DFT results

Calculations on an O-on-N substitution (next to 4 Al and 2 Sc) in tetragonal Al2Sc3N5 in I4/mmm (10% O substitution) with r²SCAN (remark: doubtful) yield a net spin magnetization integrated over the cell of 0.052 μ_B and a highest spin moment of any atom of 0.010 μ_B.
With PBE, we obtain for neutral Mn on the Ni site (site 2 of 2) in rhombohedral MnNi6O8 in R-3m (supercell size: 30 atoms) (remark: doubtful) a net spin magnetization integrated over the cell of 3 μ_B.
Calculations on a neutral Mg vacancy in brucite H2MgO2 in P-3m1 (45-atom cell) with LDA yield a net spin magnetization integrated over the cell of 2 μ_B and a highest spin moment of any atom of 0.191 μ_B.
Calculations on a Zn-on-Al substitution (site 3 of 3) in monoclinic AlInSe2 in Cm (16.7% Zn substitution) with LDA (remark: doubtful) yield a net spin magnetization integrated over the cell of 0.232 μ_B and a highest spin moment of any atom of 0.057 μ_B.